Within r2SCAN, trigonal Pb₂(BO₃)Br [P321, No. 150] is found to have an electronic part of the relative permittivity (εel) of 4.00, a lattice contribution to the static dielectric constant of 8.10, an index of refraction of 2.00, a double refraction of 0.006, a sub-bandgap reflectance of 0.111 and an optical polarizability of 17.5 Å³ per formula unit.
trigonal BaSr₂Sb₂ [P-3m1, No. 164] was studied in r2SCAN and r2SCAN+rVV10, where its electronic part of the relative permittivity (εel) equals 6.95, its lattice contribution to the static dielectric constant equals 6.28, its index of refraction equals 2.64, its double refraction equals 0.070, its sub-bandgap reflectance equals 0.202 and its optical polarizability equals 33.4 Å³ per formula unit.
triclinic SrBi₂B₄O₁₀ [P-1, No. 2] was studied in HSE06, where its electronic part of the relative permittivity (εel) equals 3.47, its index of refraction equals 1.86, its double refraction equals 0.087, its sub-bandgap reflectance equals 0.091 and its optical polarizability equals 22.6 Å³ per formula unit.
Within r2SCAN and HSE06, monoclinic Bi₂Cu(SeO₃)₄ [P2₁/c, No. 14] is found to have an electronic part of the relative permittivity (εel) of 3.82, a lattice contribution to the static dielectric constant of 11.3, an index of refraction of 1.95, a double refraction of 0.094, a sub-bandgap reflectance of 0.104 and an optical polarizability of 33.6 Å³ per formula unit.
GaTiF6 [P-1] was studied in r2SCAN+U and HSE06, where its electronic part of the relative permittivity (εel) equals 2.23, its lattice contribution to the static dielectric constant equals 4.25, its index of refraction equals 1.49, its double refraction equals 0.016, its sub-bandgap reflectance equals 0.039 and its optical polarizability equals 6.97 Å³ per formula unit.
trigonal BaNbVO₆ [P3, No. 143] was studied in r2SCAN, where its electronic part of the relative permittivity (εel) equals 4.26, its lattice contribution to the static dielectric constant equals 16.2, its index of refraction equals 2.06, its double refraction equals 0.381, its sub-bandgap reflectance equals 0.121 and its optical polarizability equals 16.6 Å³ per formula unit.
Within r2SCAN and r2SCAN+rVV10, rhombohedral CdGaSbS [R3m, No. 160] is found to have an electronic part of the relative permittivity (εel) of 9.21, a lattice contribution to the static dielectric constant of 2.97, an index of refraction of 3.04, a double refraction of 0.242, a sub-bandgap reflectance of 0.254 and an optical polarizability of 18.7 Å³ per formula unit.
gadolinite-(Y) (Y₂Be₂FeSi₂O₁₀) was studied in r2SCAN+U and HSE06, where its electronic part of the relative permittivity (εel) equals 3.30, its lattice contribution to the static dielectric constant equals 7.03, its index of refraction equals 1.82, its double refraction equals 0.038, its sub-bandgap reflectance equals 0.084 and its optical polarizability equals 18.3 Å³ per formula unit.